DFT results

When Ti3MoAl2 [Cmmm] is calculated with EAM (force field), the cell volume per atom is 17.5 Å^3/atom.
When the (110) surface of Mg4ZrAg5 [P4/mmm] (4.5 Å film) is calculated with r²SCAN, the nearest-neighbor distance averaged over all atoms is 2.815 Å, the slab thickness between the outermost nuclei is 2.698 Å and the shortest interatomic contact is 2.789 Å.
When CaBi2O4 [R-3m] is calculated with r2SCAN+rVV10, the cell volume per atom is 18.2 Å^3/atom.
We ran GGA-PBEsol on the (11-20) surface plane of ordered Cd0.5Hg0.5S [P3m1] (10.4 Å film) and found that its nearest-neighbor distance averaged over all atoms is 2.474 Å, its slab thickness between the outermost nuclei is 8.588 Å and its shortest interatomic contact is 2.389 Å.
When the (100) surface of V4Pd [Fmmm] (6.1 Å film) is calculated with GGA-PBEsol, the net magnetization is 0.30 μB per atom.
When the (010) surface plane of Tl3Cd2I7 [Pbam] (14.7 Å film) is calculated with HSE, the CBM depth below vacuum is 3.34 eV.
When HfZr11Al12 [Imm2] is calculated with HISS, the DOS near E_F (about ±0.4 eV) is 0.485 states/eV per atom.
When La substituting for Ba (site 1 of 2) in Ba3TiSn2O9 [P-3m1] (1 in 6) is calculated with HSE, the calculated width of the largest electronic gap close to E_F is 4.047 eV and the calculated ε(lowest unoccupied) − ε(highest occupied) is 0.000 eV.